compound  space group  system  method  remark  result
SnPbSeTe  C2, no. 5  -  B3LYP  -  average volume per atom 35 Å3/atom
Sb<sub>2</sub>Ga<sub>2</sub>AlN<sub>5</sub>  R3m, no. 160  -  PBEsol  -  formation energy -0.1 eV per atom
Ti3Cd2  R-3m  -  PBEsol  -  lowest zone-centre optic mode frequency (negative when imaginary) 99.36 1/cm
Ba<sub>2</sub>InGa<sub>3</sub>  Cm, no. 8  -  PET-OMat-S (machine-learned potential)  -  average volume per atom 29 Å3/atom
CsRbLi<sub>2</sub>S<sub>2</sub>  P4mm, no. 99  -  DD-RSH-CAM  -  calculated electronic band gap 4.6 eV
KAlS2  C2/c  -  PBEsol  -  static dielectric constant 8
4H-silver  P6<sub>3</sub>/mmc, no. 194  uniaxial [11-20] strain of -2.4%  PBEsol  without LO-TO splitting  highest phonon wavenumber at q = 0 (without LO–TO splitting) 179 1/cm
Ti<sub>2</sub>WMoS<sub>2</sub>Se<sub>6</sub>  Pmm2, no. 25  under biaxial strain of -2% in the (010) plane  rVV10  -  N(E) within ~0.4 eV of E<sub>F</sub> 0.583 states/eV per atom; E<sub>strain</sub> 9.541 meV/atom; mean in-plane stress σ<sub>∥</sub> (positive = tensile) -3.761 GPa